Simulation summary

Formula, Theory, Remark, Adsorption energy referenced to the isolated gas-phase atom (negative if bound) [eV]
individual Cu adatom on a one-atom-thick Ru overlayer lattice-matched to its Cu(111) substrate, RPBE, "the same calculation in r2SCAN+rVV10 missed its lab check on metal adatoms; the adatom is metastable, as it's lower once it enters or rearranges the surface; the adatom is partly embedded, or the surface buckles under it; the added element's arrangement is assumed", -2.992
single Cu adatom on the W_0.75Pd_0.25 top layer of W(110), RPBE, the same calculation in r2SCAN+rVV10 missed its lab check on metal adatoms; the added element's arrangement is assumed, -3.054
"Ru adatom on Ru(0001), ε_biax = +1.5%", r2SCAN+rVV10, this method missed its lab check on metal adatoms, -5.417
individual Ir atom on the (211) surface of Mo, r2SCAN+rVV10, this method missed its lab check on metal adatoms; the program warned about an electronic state; the slab's magnetism may be an artefact, -7.609